1. aqueous reaction HF + H8N4Si2 (SMILES N[Si]1(N)N[SiH2]N1) → SiF(NH2)2(NHSiH2NH2), purely implicit solvation in pure water, undissociated molecules at 1 M: r2SCAN-D4/SMD//B3LYP-D4 (remark: checked against only a few measurements; the continuum hydrates HF too weakly) Gibbs free energy of reaction at 25 °C -136.2 kJ/mol
2. the aqueous reaction H3PO4 + V(O)(OH)2(OV(O)(OH)2) → V(O)(OH)2(OP(O)(OH)2) + V(O)(OH)3, undissociated molecules at 1 mol/L in pure water, no explicit solvent: LC-ωPBE-D3(BJ)/SMD//B3LYP-D4 (remark: checked against only a few measurements) Gibbs free energy of reaction at 25 °C 2.9 kJ/mol
3. reaction H2O + Si(OH)2(GeH3)2 → Si(OH)3(GeH3) + GeH4 in aqueous solution, purely implicit solvation in pure water, undissociated molecules at 1 M: ωB97M-V/SMD//B3LYP-D4 (remark: checked against only a few measurements) Gibbs free energy of reaction at 25 °C -110.1 kJ/mol, ΔE_elec of reaction -93.9 kJ/mol
4. the aqueous reaction H3PO4 + Si(OH)3(OSiH3) → H2O + Si(OH)2(OSiH3)(OP(O)(OH)2), undissociated molecules at 1 mol/L in pure water, no explicit solvent: ωB97M-V/C-PCM//B3LYP-D4 (remark: checked against only a few measurements) Gibbs free energy of reaction at 25 °C 10.6 kJ/mol
5. reaction Si(CH3)(NH2)2(NHSiH3) + H2O → Si(OH)(CH3)(NH2)2 + SiH3(NH2) in aqueous solution, purely implicit solvation in pure water, undissociated molecules at 1 M: DLPNO-CCSD(T)/CBS//B3LYP-D4 plus ωB97M-V/SMD solvation (remark: checked against only a few measurements) Gibbs free energy of reaction at 25 °C -39.6 kJ/mol
6. reaction H2O + SiF(OH)2(OSiH3) → HF + Si(OH)3(OSiH3) in aqueous solution, purely implicit solvation in pure water, undissociated molecules at 1 M: LC-ωPBE-D3(BJ)/SMD//B3LYP-D4 (remark: checked against only a few measurements; the continuum hydrates HF too weakly) Gibbs free energy of reaction at 25 °C 31.8 kJ/mol
7. reaction HF + S(GeH3)(GeH2OH) → GeH2F(OH) + SH(GeH3) in aqueous solution, purely implicit solvation in pure water, undissociated molecules at 1 M: ωB97M-V/SMD//B3LYP-D4 (remark: checked against only a few measurements; the continuum hydrates HF too weakly) Gibbs free energy of reaction at 25 °C -23.8 kJ/mol, ΔE_elec of reaction -11.6 kJ/mol
8. reaction HBr + Ga(OH)2(AsH2)(H2O) → AsH3 + GaBr(OH)2(H2O) in aqueous solution, purely implicit solvation in pure water, undissociated molecules at 1 M: ωB97M-V/C-PCM//B3LYP-D4 (remark: checked against only a few measurements) Gibbs free energy of reaction at 25 °C -74.0 kJ/mol